First-principles data

We ran r2SCAN meta-GGA on InGeSiAs [Cc] and found that its high-frequency dielectric constant ε_∞ (r2SCAN) is 14.88.